Simulation summary

1. Cd3GeSe5 (space group C2221): PET-MAD isochore slope dP/dT at room temperature computed with a machine-learned force field 0.78 MPa/K